Mn1 Sn1 Zn1 (No. 129) by optB88-vdW (remark: not the ground state) => magnetization M 0.94 μB/atom
α′-CoFe, -3% biaxial (111) strain at constant perpendicular cell length by mTASK => magnetization M 2.44 μB/atom; vs experimental value: unstrained CoFe (ordered CsCl type, Pm-3m): saturation moment per atom 2.5 μB (298 K, atomically ordered, approximate value)
Al2 Mn1 Te4 (No. 121) by HSE06 => magnetization M 0.00 μB/atom
C2 Fe1 N2 S2 (No. 12), +0.75% uniaxial deformation along [100] by HISS (remark: not the ground state) => magnetization M 0.57 μB/atom
Fe1 Ni1 P1 (No. 189) by r2SCAN => magnetization M 0.74 μB/atom
Al2 Fe3 Si1 (No. 164) by LDA (VWN) => magnetization M 0.00 μB/atom
Cu1 O4 Sr2 Zn1 (No. 38) by PBEsol+D3(BJ) => magnetization M 0.12 μB/atom
Al2 Co3 Cu1 (No. 99) by HSE06 (remark: doubtful: it relaxed to a cell whose proportions differ from the given one's by over 8%) => magnetization M 0.87 μB/atom
MnFeTe2 (P-4m2) by vdW-DF-cx => magnetization M 0.93 μB/atom
Co2 Sb2 Ta1 V1 (No. 115) by optB86b-vdW => magnetization M 0.33 μB/atom
B1 Fe1 (No. 63), (001)-plane biaxial strain: -1.2% by mBEEF => magnetization M 0.89 μB/atom; vs experimental value: unstrained B1 Fe1 (B1 Fe1 type, Pnma): saturation moment per atom 0.56 μB (bulk magnetic measurements)
Ba2 Co1 I6 (No. 12) by PBEsol => magnetization M 0.33 μB/atom
CuAgCoBr4 (I-4), +3% uniaxial strain along [110], other dimensions held by LDA+U => magnetization M 0.43 μB/atom
Ta2FeZn3 (R-3m) by LDA (remark: not the ground state) => magnetization M 0.00 μB/atom
Ca2 F2 Fe1 O2 (No. 139) by PBEsol+SOC => magnetization M 0.45 μB/atom
Co2 Ni1 Pt5 (No. 139) by HSE06 => magnetization M 0.89 μB/atom